Calculated properties

[r²SCAN and HSE06] NiAlCr4S8 (space group F-43m): static dielectric constant ε0 = 11
[HSE06 with spin–orbit coupling] Hf2ZrGeO8 (space group I-42m), valence-band holes: Seebeck coefficient at 300 K and a carrier concentration of 1e+18 cm⁻³ = 681 μV/K, Seebeck coefficient at 300 K and a carrier concentration of 1e+19 cm⁻³ = 484 μV/K, Seebeck coefficient at 300 K and a carrier concentration of 1e+20 cm⁻³ = 293 μV/K, Seebeck coefficient at 300 K and a carrier concentration of 1e+21 cm⁻³ = 149 μV/K